{"formula": "a single Al adatom on W(211)", "xc": "r2SCAN+rVV10", "remark": "this method missed its lab check on metal adatoms; the program warned about an electronic state; the slab's magnetism may be an artefact", "adsorption energy from the free atom (negative if bound) [eV]": -5.044}